When LiHg2TlTe4 (space group I-42m) is calculated with DFT-r2SCAN, the cell volume per atom is 34.9 Å³/atom.
We ran DFT-PBEsol on Sr4BiSbBr2 (space group P2_1/m) and found that its cell volume per atom is 35.9 Å³/atom.
We ran MACE-MPA-0 (machine-learned potential) on Co3IrGe4 (space group C2/m) and found that its formation enthalpy is -0.21 eV per atom.
When BaBi4O6Br2 (space group I4/mmm) is calculated with SevenNet-0 (machine-learned potential) (remark: doubtful: it includes the strain energy of another functional's geometry), the formation enthalpy is -1.41 eV per atom.
We ran DFT-PBEsol on CdZn3PbO6 (space group R3m) and found that its formation enthalpy is -1.16 eV per atom.
When CsTiI3 (space group P63/mmc) (+1% biaxial strain in the (10-10) plane) is calculated with MS-PBEl, the magnetic moment is 0.40 μB/atom.
When ScInGaCrO6 (space group R3) is calculated with PBEsol+SOC, the maximum spin magnetic moment on a single atom is 2.775 μB and the maximum magnitude of the site-projected orbital moment is 0.036 μB.
We ran SCAN on In3Al2P3As2 (space group R3m) (at p = 2 GPa) and found that its theoretical smallest valence-to-conduction band gap at the same k-point is 1.162 eV.